First-principles data

| formula | space group | system | method | remark | average electron effective mass [m_e] |
|---|---|---|---|---|---|
| Sb6SSe4Te4 | Cm | - | DFT (LDA) | doubtful: the gap is so narrow that the bands may be inverted | 0.27 |
| Sn4SSe7 | Pm | - | r2SCAN+D3(BJ)-ATM | doubtful: the k-points may have missed a band edge, or a crossing of bands | 0.35 |
| BN | Fmm2 | 2D sheet, 3-layer stack | GLLB-SC | - | 0.48 |
| K6SO5 | P31m | - | DFT-PBE | - | 0.73 |